Calculated properties

Within harmonic transition-state theory on RPBE//rev-vdW-DF2, the surface step CCHCHCHC* → CHCHC* + CHC* on Al-terminated ZrAl3(110) with the D0₂₃ structure is found to have a log10 of the rate constant of the forward reaction in s⁻¹ at 200 °C of -1.2, a log10 of the rate constant of the forward reaction in s⁻¹ at 300 °C of 1.2, a log10 of the rate constant of the forward reaction in s⁻¹ at 400 °C of 2.9 and a log10 of the reverse rate coefficient in s⁻¹ per surface site at 300 °C, for unit coverages of the reacting species of 4.5.